Crystal & System & Theory & Remark & Result \\
\hline
gaseous Mg(OMe)2 & name: dimethoxomagnesium & ωB97X-D3(BJ) & - & Hirshfeld charge on Mg 0.82 e; Hirshfeld fragment charge of each methoxido ligand -0.41 e \\
gaseous Mg(allyl)⁻ & singlet, anion of: (allyl)magnesium & ωB97X-D3(BJ) & - & Hirshfeld charge on Mg -0.31 e; Hirshfeld charge of the allyl group -0.69 e \\
gaseous Mg(vinyl)2⁻ & doublet, anion of: divinylmagnesium & ωB97X-D3(BJ) & - & Hirshfeld charge on Mg 0.05 e; least positive Hirshfeld charge on one vinyl ligand -0.54 e; most positive Hirshfeld charge on one vinyl ligand -0.51 e; Hirshfeld spin density on Mg 0.80; lowest Hirshfeld spin population on one vinyl ligand 0.09; highest Hirshfeld spin population on one vinyl ligand 0.11 \\
gaseous MgCp2⁻ & doublet, anion of: bis(cyclopentadienyl)magnesium & ωB97X-D3(BJ) & the ion is at best metastable & Hirshfeld charge on Mg 0.26 e; least positive Hirshfeld charge on one cyclopentadienyl ligand -0.63 e; most positive Hirshfeld charge on one cyclopentadienyl ligand -0.62 e; Hirshfeld spin density on Mg 0.68; Hirshfeld spin population on each cyclopentadienyl ligand 0.16 \\
gaseous MgH(OEt)⁺ & doublet, cation of: ethoxohydridomagnesium & ωB97X-D3(BJ) & - & Hirshfeld charge on Mg 0.82 e; Hirshfeld charge q of the H atom bonded only to the central Mg -0.17 e; Hirshfeld charge on the ethoxy ligand 0.35 e; Hirshfeld spin density on Mg 0.02; Hirshfeld spin population of the monatomic H ligand on the central Mg 0.00; Hirshfeld (stockholder) spin population on the OCH₂CH₃ ligand 0.98 \\
gaseous Mg(NMe2)2⁻ & doublet, anion of: bis(dimethylamido)magnesium & ωB97X-D3(BJ) & - & Hirshfeld charge on Mg 0.10 e; Hirshfeld fragment charge of each dimethylamide ligand -0.55 e; Hirshfeld spin density on Mg 0.82; Hirshfeld spin on each dimethylamide ligand 0.09 \\
gaseous Mg(NMe2)(OH)⁻ & doublet, anion of: (dimethylamido)(hydroxo)magnesium & ωB97X-D3(BJ) & - & Hirshfeld charge on Mg 0.05 e; sum of Hirshfeld atomic charges in the dimethylamido ligand -0.57 e; Hirshfeld charge on the OH ligand -0.48 e; Hirshfeld spin density on Mg 0.84; NMe2 Hirshfeld spin population 0.10; Hirshfeld ρ_s(OH ligand) 0.06 \\
gaseous MgH(OH) & name: hydrido(hydroxo)magnesium & ωB97X-D3(BJ) & - & Hirshfeld charge on Mg 0.63 e; Hirshfeld charge q of the H atom bonded only to the central Mg -0.24 e; Hirshfeld charge on the OH ligand -0.39 e \\
gaseous MgClBr⁻ & doublet, anion of: bromochloromagnesium & ωB97X-D3(BJ) & - & Hirshfeld charge on Mg 0.01 e; Hirshfeld charge on Cl -0.50 e; Hirshfeld charge on Br -0.51 e; Hirshfeld spin density on Mg 0.87; Hirshfeld spin density on Cl 0.06; Hirshfeld spin density on Br 0.07 \\
gaseous Mg(NH2)⁻ & singlet, anion of: amidomagnesium & ωB97X-D3(BJ) & - & Hirshfeld charge on Mg -0.49 e; net Hirshfeld charge on the amido (NH2) group -0.51 e \\
gaseous Mg(OH)(OtBu)⁺ & doublet, cation of: (tert-butoxo)(hydroxo)magnesium & ωB97X-D3(BJ) & - & Hirshfeld charge on Mg 0.93 e; Hirshfeld charge on the OH ligand -0.34 e; Hirshfeld partial charge of the tert-butoxo ligand 0.41 e; Hirshfeld spin density on Mg 0.02; Hirshfeld ρ_s(OH ligand) 0.00; tert-butoxo ligand spin population (Hirshfeld analysis) 0.97 \\
gaseous Mg(NCO)2 & name: bis(isocyanato)magnesium & ωB97X-D3(BJ) & - & Hirshfeld charge on Mg 0.89 e; Hirshfeld charge on each isocyanato ligand -0.45 e \\